{"formula": "W_Hf defect near the amorphous HfO2/1L WS2 interface", "case": "site in the amorphous HfO2 film, 2.8 Å off interface 1, CN = 6 (O)", "xc": "HSE06+D3(BJ)", "remark": "one site in one model; one charge is only metastable; not converged with the cell's size; this method missed its lab check", "defect level (+1/0) above the valence band edge of monolayer WS2 [eV]": 2.95, "(+1/0) charge transition level relative to the monolayer WS2 CBM, measured downward [eV]": -0.89, "ε(+1/0) − E_VBM, a-HfO2 [eV]": 4.23, "E_C − E_t (+1/0, a-HfO2) [eV]": 1.32}